Simulation summary

Calculations on Sn at the coincidence boundary between Ru (0001) and trigonal α-quartz SiO2 (0001) terminated by O (solute coverage 1 atom per 0.82 nm², 13:4 coincidence cell, 13.9° rotation, SiO2 strained -0.9% and -0.9%) with PBEsol (remark: the same calculation in r2SCAN missed its lab check; an idealized interface, with no sites tried inside the SiO2; the fracture surfaces are metastable; the bare oxygen-rich face may have a lower form) yield a change in ideal work of separation per segregant atom, Rice-Wang thermodynamic model, segregant on the Ru fracture surface (negative if embrittling) of -1.01 eV.
With r2SCAN, we obtain for Ni at the Σ5 (001) twist grain boundary in bcc Mo (one solute atom per 0.99 nm²) (remark: only its sign was checked against measurements) a ΔW_sep per solute atom (Rice-Wang), as-cleaved solute site, negative for embrittlement of 0.00 eV and a segregation-induced change in ideal work of fracture per unit area, solute staying at its as-cleaved site of 0.00 J/m2.
Calculations on Co in place of Si at the Σ = 5 (310) symmetric tilt grain boundary (tilt axis [001]) in fluorite NiSi2 (solute coverage of one atom per 0.92 nm²) with PBEsol (remark: not checked against measurements; a lower, rearranged form isn't counted; the fracture surfaces are metastable; the cut leaves faces that lie above the crystal's plain ones) yield a ΔW_sep per solute atom (Rice-Wang), as-cleaved solute site, negative for embrittlement of 1.03 eV.
With PBEsol, we obtain for Rh (fcc) sigma-9 (114)[1-10] symmetric tilt boundary containing Mg (solute coverage of one atom per 1.23 nm²) (remark: only its sign in r2SCAN was checked against measurements; the fracture surfaces are metastable) a ΔW_sep per solute atom (Rice-Wang), as-cleaved solute site, negative for embrittlement of 0.20 eV.
Calculations on interstitial O at the Si-terminated CoSi2(111) ∥ N-terminated WC-prototype TaN(0001) coincidence interface (solute coverage 1 atom per 0.86 nm², 7:12 coincidence cell, 10.9° rotation, TaN strained -2.2% and -2.2%) with r2SCAN (remark: this method missed its lab check; an idealized interface, with no sites tried inside the TaN; a lower structure may exist; the clean interface may be only metastable; the fracture surfaces are metastable; a lower, rearranged form isn't counted; the conductor would break within itself first) yield a Rice-Wang embrittlement energy per solute atom, signed negative for embrittlers and positive for cohesion enhancers, solute ending up on the CoSi2 fracture surface of 0.34 eV and a W_sep(segregated) − W_sep(clean) per unit area, solute on the CoSi2 fracture surface of 0.06 J/m2.
With PBEsol, we obtain for sulfur segregated at the Mo(110)∥Ti(0001) coincidence interface (areal solute density 1/1.05 nm⁻², commensurate 15:14 surface cells, θ = 0.4°, ε(Ti) = 1.4%, -0.6%) (remark: the same calculation in r2SCAN missed its lab check; an idealized interface, with no sites tried inside the Ti; the partner has distorted; a lower, rearranged form isn't counted) a change in ideal work of separation per segregant atom, Rice-Wang thermodynamic model, segregant on the Mo fracture surface (negative if embrittling) of -0.49 eV.